Crystal & Space group & System & Functional & Remark & Result \\
\hline
an adlayer of CN on Si-terminated CoSi2(111) & - & 1.12 nm² cell & rev-vdW-DF2 & the surface itself rearranges; at best metastable in rev-vdW-DF2 & work function at an adsorbate density of 11.7 nm⁻² 7.95 eV; adsorbate Bader charge, averaged over the adlayer, at 11.7 adsorbates/nm² -0.85 e; work function at an adsorbate density of 13.5 nm⁻² 8.66 eV; adsorbate Bader charge, averaged over the adlayer, at 13.5 adsorbates/nm² -0.85 e \\
one Hf adatom on free-standing graphene with a H-saturated four-atom hole (one C and its three neighbours removed), one H per each of 6 edge atoms & - & adatom binding site, substrate supercell of 74 atoms & r²SCAN+rVV10 & - & work function of the atom-bearing side 3.90 eV \\
adlayer of TiCp on Si-terminated TiSi(210) (axes b < c < a) & - & periodic surface cell of 1.95 square nanometres & rev-vdW-DF2 & - & work function at an adsorbate density of 2.1 nm⁻² 3.54 eV; adsorbate Bader charge, averaged over the adlayer, at 2.1 adsorbates/nm² 0.38 e; work function at an adsorbate density of 2.6 nm⁻² 3.54 eV; adsorbate Bader charge, averaged over the adlayer, at 2.6 adsorbates/nm² 0.41 e; work function at an adsorbate density of 3.1 nm⁻² 3.56 eV; adsorbate Bader charge, averaged over the adlayer, at 3.1 adsorbates/nm² 0.43 e \\
initially bare cubic TaN(100) with 5.2 N per nm² removed and 3 F put in place of each & - & in-plane supercell area: 0.77 nm2 & RPBE//r²SCAN+rVV10 & a rebuilt layer, which a real surface needn't reach; r2SCAN+rVV10's magnetism here may be an artefact; the slab may be too thin; the starting surface has a lower form & vacuum level relative to the Fermi level 3.83 eV; change in work function from the unmodified surface 0.89 eV \\
initially clean W(110) after adsorption of 10.6 H atoms per nm² & - & in-plane supercell area: 0.85 nm2 & r²SCAN+rVV10 & this method missed its lab check on level shifts & vacuum level relative to the Fermi level 4.58 eV; change in work function from the unmodified surface -0.36 eV \\
one Cr adatom on Stone-Wales-defective free-standing graphene & - & adatom binding site, substrate supercell of 72 atoms & r²SCAN+rVV10 & the atom heals the defect & work function of the atom-bearing side 4.06 eV \\
adlayer of tmm on Al-terminated RuAl(100) & - & 1.07 nm² cell, tmm: trimethylenemethane & rev-vdW-DF2 & - & work function at an adsorbate density of 3.7 nm⁻² 4.08 eV; adsorbate Bader charge, averaged over the adlayer, at 3.7 adsorbates/nm² -1.51 e \\
cubic molybdenum (Mo) & Im$\bar{3}$m, cubic & free-standing (111) slab, 0.73 nm thick,, slab of 8 atomic layers, ordered N adlayer (5.8 atoms/nm²) on the top surface & RPBE on rescaled r²SCAN geometries & this method missed its lab check on elements' work functions & (Φ$_{top}$ + Φ$_{bottom}$)/2 3.87 eV \\